Computed values

Formula, Case, Theory, Remark, Result
clean Cu(111) single-crystal surface, "ordered monolayer of the amine C8H19N (R-NH2 → RNH2*, R = octyl), 5.21 molecules/nm², 2 per cell", BEEF-vdW on rev-vdW-DF2 geometries, this kind of calculation missed its lab check; such changes were mostly too negative; not every molecule is bonded to the surface, change in work function on coating -1.88 eV
bare α-Al2O3(0001) slab, "ordered monolayer of the carboxylic acid C7H6O2 (R-COOH → RCOO* + H*, R = phenyl, H* on a surface anion), 5.11 molecules/nm², 2 per cell", BEEF-vdW on rev-vdW-DF2 geometries, this kind of calculation missed its lab check; such changes were mostly too negative, "change in work function on coating (the step in the vacuum level, with no band bending) -1.64 eV"
clean (001) surface of monoclinic HfO2, "ordered monolayer of the phosphonic acid C10H6F17O3P (R-PO(OH)2 → RPO3H* + H*, R = 1H,1H,2H,2H-perfluorodecyl, H* on a surface anion), 2.53 molecules/nm², 2 per cell", rev-vdW-DF2, "this kind of calculation missed its lab check; such changes were mostly too negative; protons moved, so the layer isn't quite the equation's product; includes a rearrangement of the surface", "change in work function on coating (the step in the vacuum level, with no band bending) -0.65 eV"